compound	symmetry	functional	result
KTa3S6	P-62m	r2SCAN, for the best-conducting or the mean polarisation	photon energy at which the interband ε_2 reaches 1 for the best-conducting or the mean polarization 2.42 eV; lowest plasmon resonance energy (max-conductivity or avg. polarization) 1.11 eV
WI2F6	Fmmm	r2SCAN, for the best-conducting or the mean polarisation	photon energy at which the interband ε_2 reaches 1 for the best-conducting or the mean polarization 5.96 eV; lowest plasmon resonance energy (max-conductivity or avg. polarization) 4.19 eV
zinc(II) selenide	Fm-3m	r2SCAN, for the best-conducting or the mean polarisation	photon energy at which the interband ε_2 reaches 1 for the best-conducting or the mean polarization 2.31 eV; lowest plasmon resonance energy (max-conductivity or avg. polarization) 0.71 eV
strontium boride	Pm-3m	r2SCAN, for the best-conducting or the mean polarisation	photon energy at which the interband ε_2 reaches 1 for the best-conducting or the mean polarization 2.23 eV
ZnB2N2	R-3m	r2SCAN+rVV10, for the best-conducting or the mean polarisation	photon energy at which the interband ε_2 reaches 1 for the best-conducting or the mean polarization 2.32 eV; lowest plasmon resonance energy (max-conductivity or avg. polarization) 1.71 eV
lutetium(III) hydride	P63/mmc	r2SCAN+rVV10, for the best-conducting or the mean polarisation	photon energy at which the interband ε_2 reaches 1 for the best-conducting or the mean polarization 2.04 eV; lowest plasmon resonance energy (max-conductivity or avg. polarization) 0.94 eV
AgPTe2	R-3m	r2SCAN, for the best-conducting or the mean polarisation	photon energy at which the interband ε_2 reaches 1 for the best-conducting or the mean polarization 0.32 eV; lowest plasmon resonance energy (max-conductivity or avg. polarization) 16.78 eV
K2IrC2	P-3m1	r2SCAN+rVV10, for the best-conducting or the mean polarisation	photon energy at which the interband ε_2 reaches 1 for the best-conducting or the mean polarization 2.43 eV
Y2CI	P63/mmc	r2SCAN+rVV10, for the best-conducting or the mean polarisation	photon energy at which the interband ε_2 reaches 1 for the best-conducting or the mean polarization 0.53 eV; lowest plasmon resonance energy (max-conductivity or avg. polarization) 16.57 eV
CaAl2TaN4	P-3m1	r2SCAN+rVV10, for the best-conducting or the mean polarisation	photon energy at which the interband ε_2 reaches 1 for the best-conducting or the mean polarization 0.41 eV; lowest plasmon resonance energy (max-conductivity or avg. polarization) 1.77 eV
TaWTe4	P-6m2	r2SCAN, for the best-conducting or the mean polarisation	photon energy at which the interband ε_2 reaches 1 for the best-conducting or the mean polarization 0.58 eV; lowest plasmon resonance energy (max-conductivity or avg. polarization) 19.32 eV
Mg2AgGe	Fm-3m	r2SCAN, for the best-conducting or the mean polarisation	photon energy at which the interband ε_2 reaches 1 for the best-conducting or the mean polarization 0.57 eV; lowest plasmon resonance energy (max-conductivity or avg. polarization) 12.60 eV